Simulation summary

Na4IrO4 (space group I4/m), (001) surface, 7.1 Å film by GGA-PBE => ⟨d_NN⟩ 2.097 Å, distance between the top and bottom atomic planes of the slab 4.784 Å, smallest interatomic separation 1.942 Å
NbMnGe4, (100) film, about 8 Å thick ({001} on the underlying tetragonal axes), with Si for the outermost Ge by GGA-PBE => ⟨d_NN⟩ 2.553 Å, distance between the outermost atomic planes 6.416 Å, substituent–host NN distance in the slab 2.499 Å
(100)-oriented RbCsSe surface (space group P4/nmm), thickness t = 8.6 Å by GGA-PBEsol => ⟨d_NN⟩ 3.444 Å, distance between the top and bottom atomic planes of the slab 6.024 Å, smallest interatomic separation 3.354 Å
CdI2-type SnSe₂, two-dimensional (2D) nanosheet, N = 2 layers by PBE+D3(BJ) => ⟨d_NN⟩ 2.729 Å, distance between the outermost atomic planes 9.200 Å, mean interlayer d-spacing 6.005 Å
(100)-oriented Al₂Ga₃As₅ surface (space group Imm2), thickness t = 8.1 Å by GGA-PBE => ⟨d_NN⟩ 2.470 Å, distance between the top and bottom atomic planes of the slab 6.633 Å, smallest interatomic separation 2.449 Å
(001)-oriented BaCO₃ surface (space group Pnma), thickness t = 17.7 Å by LDA => ⟨d_NN⟩ 1.564 Å, distance between the top and bottom atomic planes of the slab 16.10 Å, smallest interatomic separation 1.277 Å
HfO₂, (100)-oriented film, about 8 Å thick, with selenium in place of the outermost oxygen by GGA-PBEsol => ⟨d_NN⟩ 2.138 Å, distance between the outermost atomic planes 8.579 Å, substituent–host NN distance in the slab 2.521 Å
(001)-oriented rutile-type SiO₂ surface, thickness t = 5.4 Å by GGA-PBEsol => ⟨d_NN⟩ 1.683 Å, distance between the top and bottom atomic planes of the slab 6.074 Å, smallest interatomic separation 1.683 Å
PdSeS (space group P21/c), (010) surface, 11.5 Å film by GGA-PBEsol => ⟨d_NN⟩ 2.268 Å, distance between the top and bottom atomic planes of the slab 10.59 Å, smallest interatomic separation 2.083 Å
(111)-oriented antifluorite Ca₂Si surface, thickness t = 8.3 Å by r²SCAN => ⟨d_NN⟩ 3.096 Å, distance between the top and bottom atomic planes of the slab 6.154 Å, smallest interatomic separation 3.087 Å
(112̄0)-oriented HfTiCN surface (space group R3m), thickness t = 7.9 Å by GGA-PBE => ⟨d_NN⟩ 2.104 Å, distance between the top and bottom atomic planes of the slab 6.324 Å, smallest interatomic separation 2.011 Å
NiPd (space group R-3m), (11-20) surface, 7.9 Å film by LDA => ⟨d_NN⟩ 2.463 Å, distance between the top and bottom atomic planes of the slab 6.649 Å, smallest interatomic separation 2.378 Å
(001)-oriented NbWSi₄ surface (space group I4₁/amd), thickness t = 12.0 Å by GGA-PBEsol => ⟨d_NN⟩ 2.556 Å, distance between the top and bottom atomic planes of the slab 10.34 Å, smallest interatomic separation 2.521 Å
Zr2NbN3 (space group Immm), (010) surface, 9.1 Å film by GGA-PBE => ⟨d_NN⟩ 2.204 Å, distance between the top and bottom atomic planes of the slab 7.003 Å, smallest interatomic separation 2.122 Å
(001)-oriented ReCsN₂F₂ surface (space group C2/c), thickness t = 12.2 Å by GGA-PBEsol => ⟨d_NN⟩ 1.989 Å, distance between the top and bottom atomic planes of the slab 11.53 Å, smallest interatomic separation 1.713 Å
(100)-oriented AlKF₄ surface (space group I4̄m2), thickness t = 11.0 Å by GGA-PBE => ⟨d_NN⟩ 1.877 Å, distance between the top and bottom atomic planes of the slab 10.19 Å, smallest interatomic separation 1.681 Å
(100)-oriented orthorhombic ZnGeN₂ surface (space group Pna2₁), thickness t = 5.4 Å by GGA-PBEsol => ⟨d_NN⟩ 1.802 Å, distance between the top and bottom atomic planes of the slab 3.863 Å, smallest interatomic separation 1.763 Å
(110)-oriented fcc Ag surface, thickness t = 13.2 Å by GGA-PBE => ⟨d_NN⟩ 2.883 Å, distance between the top and bottom atomic planes of the slab 11.55 Å, smallest interatomic separation 2.857 Å
(001)-oriented SnZnSb₂ surface (space group P4̄m2), thickness t = 4.7 Å by GGA-PBEsol => ⟨d_NN⟩ 2.877 Å, distance between the top and bottom atomic planes of the slab 3.552 Å, smallest interatomic separation 2.877 Å
(112̄0)-oriented Cd₂PI surface (space group P3m1), thickness t = 10.9 Å by GGA-PBEsol => ⟨d_NN⟩ 2.567 Å, distance between the top and bottom atomic planes of the slab 9.267 Å, smallest interatomic separation 2.421 Å
(112̄0)-oriented Cd₂SeTe surface (space group P3m1), thickness t = 8.9 Å by r²SCAN => ⟨d_NN⟩ 2.661 Å, distance between the top and bottom atomic planes of the slab 7.523 Å, smallest interatomic separation 2.585 Å
(110)-oriented SnHfS₄ surface (space group Imma), thickness t = 7.7 Å by GGA-PBEsol => ⟨d_NN⟩ 2.439 Å, distance between the top and bottom atomic planes of the slab 5.893 Å, smallest interatomic separation 2.400 Å
(010)-oriented ZnMg₅O₆ surface (space group Cmmm), thickness t = 12.7 Å by GGA-PBEsol => ⟨d_NN⟩ 2.098 Å, distance between the top and bottom atomic planes of the slab 10.71 Å, smallest interatomic separation 2.083 Å
CuGaS2 (space group Pmn21), (100) surface, 5.7 Å film by GGA-PBE => ⟨d_NN⟩ 2.241 Å, distance between the top and bottom atomic planes of the slab 4.337 Å, smallest interatomic separation 2.185 Å
MoTaN₂, (101̄0)-oriented film, about 8 Å thick, with carbon in place of the outermost nitrogen by GGA-PBE => ⟨d_NN⟩ 2.133 Å, distance between the outermost atomic planes 6.247 Å, substituent–host NN distance in the slab 2.062 Å
TeCrO₆ (space group Pm), two-dimensional (2D) nanosheet, N = 2 layers by PBE+D3(BJ) (remark: doubtful) => ⟨d_NN⟩ 1.725 Å, distance between the outermost atomic planes 9.152 Å, mean interlayer d-spacing 4.928 Å
(010)-oriented Ta₂O₅ surface (space group Pmmn), thickness t = 19.5 Å by GGA-PBEsol => ⟨d_NN⟩ 1.929 Å, distance between the top and bottom atomic planes of the slab 17.50 Å, smallest interatomic separation 1.879 Å
1T-PtSe₂ (space group P3̄m1), two-dimensional (2D) nanosheet, N = 2 layers by PBE+D3(BJ) => ⟨d_NN⟩ 2.518 Å, distance between the outermost atomic planes 7.607 Å, mean interlayer d-spacing 4.978 Å
(112̄0)-oriented wurtzite ZnS surface (space group P6₃mc), thickness t = 5.8 Å by GGA-PBE => ⟨d_NN⟩ 2.295 Å, distance between the top and bottom atomic planes of the slab 4.069 Å, smallest interatomic separation 2.264 Å
PaSb₂, (100)-oriented film, about 9 Å thick, with phosphorus in place of the outermost antimony by GGA-PBEsol => ⟨d_NN⟩ 2.808 Å, distance between the outermost atomic planes 6.296 Å, substituent–host NN distance in the slab 2.697 Å
Bi₃SbTe₆ (space group Pm), two-dimensional (2D) nanosheet, number of layers: 1 by r2SCAN+D3(BJ) => ⟨d_NN⟩ 3.054 Å, distance between the outermost atomic planes 7.531 Å, a-axis length 4.343 Å, unit cell dimension b 7.535 Å
(112̄0)-oriented SnNi₂Sc₂Te surface (space group R3m), thickness t = 6.4 Å by GGA-PBEsol => ⟨d_NN⟩ 2.538 Å, distance between the top and bottom atomic planes of the slab 4.613 Å, smallest interatomic separation 2.460 Å